First-principles data

| compound | space group | case | functional | remark | spin-up minus spin-down electron count in the atom's Voronoi cell [electrons] |
|---|---|---|---|---|---|
| 4H-SiC | P63mc | Mn on Si's site, 4H polytype, charge -1, spin 2, on the quasi-cubic site of Si, about Cs symmetry, nucleus: Si with 4 C at 1.83 to 1.90 Å, 3.09 Å from the atom with the most spin, mean of 2 alike, the lower in isotropic coupling's size of 2 such | r2SCAN on HSE06 geometries | - | 0.021 |
| low quartz (silicon dioxide) | - | interstitial fluorine paired with a germanium-for-silicon substitution, charge 0, spin 1/2, about C1 symmetry, nucleus: Si with 4 O at 1.60 to 1.67 Å, 1.67 Å from the atom with the most spin | r2SCAN on HSE06 geometries | HSE06, which gave the structure, may spread the hole too far | -0.006 |